Calculated properties

We ran r2SCAN+rVV10 on anatase-phase TiO2 ((100) film at 0% biaxial strain, space group I41/amd) (remark: not checked against measurements) and found that its average bond length dav of Ti is 1.945 angstrom, its minimum bond length around Ti is 1.929 angstrom, its Ti effective coordination number is 6, its largest titanium shift from the ideal position is 0.00 angstrom and its largest oxygen shift from the ideal position is 0.00 angstrom. We ran r2SCAN+rVV10 on scandium-doped TiO2 anatase (2 Sc in place of titanium and 1 vacant oxygen site in 8 formula units) (lowest arrangement found, stress-free, space group P1) (remark: not checked against measurements; the anatase cell is probably only metastable; the anatase cell is partly reconstructed) and found that its average bond length dav of Ti is 1.900 angstrom, its Ti effective coordination number is 4.8, its average bond length dav of Sc is 2.108 angstrom and its Sc effective coordination number is 6.2.